Calculated properties

Crystal	Case	Functional	Remark	Transition level above the valence band top at -2% biaxial strain in the (001) plane in the most favourable orientation (-1/-2) [eV]
Ge	single vacancy, lowest-energy structure taken separately for each charge	HSE06	the spin is unsure; a charge isn't stable at this strain	0.137